Computed values

## monoclinic La2Pd5Pt3Al6 (Pm)
SevenNet-0 (machine-learned potential) results
volume: 18 Å³ per atom

## FeNbGe2 (P4/nmm)
DFT-r2SCAN results
volume: 15 Å³ per atom